GGA-PBEsol predicts that orthorhombic HfTaPdSb3 (space group No. 24) has a heat of formation of -0.34 eV atom⁻¹.

r²SCAN gives tetragonal TaTi3C2N2 (space group No. 123) a heat of formation of -1.43 eV atom⁻¹.

r²SCAN gives trigonal InGa2Al3N6 (space group No. 156) a calculated band gap of 1.76 eV.

r²SCAN gives PbCdSe2 (space group Pmc21) a lowest optical-branch frequency at the BZ center (negative for an imaginary mode) of 13.96 cm-1.